Calculated properties

AlGaIn₃Sb₅ [R3m] by HSE12s+SOC (remark: doubtful: the gap is so narrow that the bands may be crossed or inverted) => theoretical direct gap Eg,dir 0.134 eV
Cd4SnSiO8 [I-4] by HSE06 => theoretical direct gap Eg,dir 2.621 eV
NaHClBr [Cm], -0.75% biaxial strain in the (100) plane by HSE06 => theoretical direct gap Eg,dir 5.741 eV
HgCu₂SiSeS₂Te [Cm], -1% [100] uniaxial strain by mTASK => theoretical direct gap Eg,dir 0.848 eV